Task: estimate the r²SCAN result for interstitial H near the interface of SiO2 on relaxed Si0.25Ge0.75(001) (8.6 Å into the Si0.25Ge0.75 from interface 1, bonded to 1 Ge + 1 Si at charge +1, bonded to 1 Si at charge -1) (remark: one site in one model; a metastable level in HSE06; the same calculation in HSE06 missed its lab check).
Answer: thermodynamic charge-state transition energy (+1/0) from the valence band top of Si0.25Ge0.75 0.36 eV

Task: estimate the HSE06-D3(BJ)//r2SCAN+rVV10 result for the reaction SiH3* + H* → SiH2* + H2(g) (elimination from an adsorbed fragment; the group's H leaves with the other site's H) at the two atoms of one dimer (Si-SiH3 and Si-H) on otherwise H-covered 3C-SiC(001)-2×1 (1.52 nm² cell) (remark: not checked against measurements; the path's product lies well above the lowest).
Answer: reaction energy to the separated products 2.94 eV, reaction energy to the adsorbed products, before desorption 2.82 eV and E_des of the gaseous product 0.11 eV

Q: What does PBEsol give for ZrO2:Ca (Pca2₁, 6.25% cation-site substitution, 3.12% of O sites vacant for charge balance) ((001) film at +2% biaxial strain, one quasi-random Zr30Ca2O62 cell, single domain, axis 1 the long one and 3 along the polarization as counted from fluorite) (remark: not checked against measurements; the polar phase is strongly distorted)?
A: The elastic constant C11 is 251 GPa, the elastic constant C22 is 335 GPa, the elastic constant C33 is 352 GPa, the elastic constant C23 is 107 GPa, the elastic constant C13 is 89 GPa and the elastic constant C12 is 79 GPa.

Q: What does r²SCAN give for a S interstitial defect (S_{i}) in WN (Pm-3m, #221) (most stable site, S takes a site of N and pushes that atom out, S next to 4 W and 8 N, host N displaced off the lattice sites)?
A: The shortest sulfur-tungsten distance is 2.25 Å, the shortest sulfur-nitrogen distance is 2.92 Å and the distance from S to the nearest ideal N lattice site (vacant) is 0.00 Å.

Task: estimate the HSE06 result for Sr at the Hf position complexed with Sr at the Hf position (SrHf–SrHf) in ferroelectric orthorhombic HfO2 (charge 0, spin 1, about C1 symmetry, nucleus: Sr with 8 O at 2.32 to 3.02 Å, part of the defect, 2.32 Å from the atom with the most spin) (remark: the electron may be partly the host's own).
Answer: atomic f spin population ρf (PAW sphere) 0.004 electrons

Q: What does r²SCAN give for a B substitutional complexed with a Cr interstitial defect (B_{Si}–Cr_{i}) in diamond cubic Si (Fd-3m, #227) (charge +1, Cs but nearly C3v symmetry, local vibrational mode: the 2nd highest of 2)?
A: The proportion of the vibrational mode's kinetic energy localised on the boron of the defect is 0.59, the fraction of the mode's kinetic energy on a Si atom 2.15 Å from the defect's B atom (larger fraction of 2 such atoms) is 0.12, the kinetic energy fraction of the mode localized on the smaller contributor of the 2 Si neighbors at 2.15 Å from the defect B is 0.10, the kinetic energy fraction of the mode localized on a Si neighbor at 2.18 Å from the defect B is 0.03 and the vibration angle of the defect's B atom from a ⟨110⟩ direction is 2 deg.

Task: estimate the r²SCAN result for Si-site Sn at the (113) twin boundary in the C54 phase of TiSi2 (substituting on the most open Si site, one solute atom per 0.72 nm², with a the shortest axis and c the longest) (remark: not checked against measurements).
Answer: E_seg relative to a substitutional site in bulk TiSi2 (negative if bound) -1.06 eV

Q: What does r2SCAN on HSE06 geometries give for Au at the Ga position (AuGa) in beta-Ga2O3 (charge -1, spin 1/2, on the Ga site with 6 O at a mean 2.00 Å, about C1 symmetry, nucleus: O with 3 Ga at 1.85 to 2.05 Å and 1 Au at 2.25 Å, 2.25 Å from the atom with the most spin)?
A: The e²qQ/h for ¹⁷O is -2.47 MHz and the spin-up minus spin-down electron count in the atom's Voronoi cell is 0.097 electrons.